First-principles data

r2SCAN+rVV10 run on Cs4SnTe4 in I-42m finished: crystal density = 3.02 g cm⁻³, energy above the convex hull of competing phases = 118 meV/atom, cohesive energy of the solid = 2.80 eV per atom
r2SCAN+rVV10 run on YBiIrO5 in P-1 finished: crystal density = 9.00 g cm⁻³, cohesive energy of the solid = 5.53 eV per atom
r2SCAN+U+rVV10 run on schafarzikite (FeSb2O4) finished: crystal density = 5.51 g cm⁻³, energy above the convex hull of competing phases = -8 meV/atom [expt.: density = 5.53 g/cm³ (schafarzikite, single crystal)]
r2SCAN run on CeTiGe2 in P21/c finished: crystal density = 6.75 g cm⁻³, energy above the convex hull of competing phases = 28 meV/atom, cohesive energy of the solid = 4.87 eV per atom, density of states at the Fermi level = 0.71 per eV per atom
r2SCAN+rVV10 run on AgSiTe2 in Pc finished: crystal density = 5.53 g cm⁻³, energy above the convex hull of competing phases = 9 meV/atom, cohesive energy of the solid = 3.33 eV per atom
r2SCAN+rVV10 run on IrTe2 in C2/m, non-spin-polarized finished: crystal density = 10.37 g cm⁻³, cohesive energy of the solid = 4.54 eV per atom, density of states at the Fermi level = 0.169 per eV per atom [expt.: IrTe2 (P-3m1): density = 10.3 g/cm³ (X-ray density)]
r2SCAN run on NaClF2 in R-3m finished: crystal density = 2.39 g cm⁻³, energy above the convex hull of competing phases = 9 meV/atom, cohesive energy of the solid = 2.77 eV per atom
r2SCAN run on AlSi6 in C2/c finished: crystal density = 2.33 g cm⁻³, energy above the convex hull of competing phases = 40 meV/atom, cohesive energy of the solid = 4.47 eV per atom, density of states at the Fermi level = 0.08 per eV per atom